formula	space group	theory	calculated maximum bandgap in the neighbourhood of the Fermi energy [eV]	calculated E_gap (HOMO-LUMO) [eV]
In4GaAl3Sb8	P1	OFR2	0.496	0.496
InSnI3	Cmcm	HSE06 hybrid DFT	2.145	2.145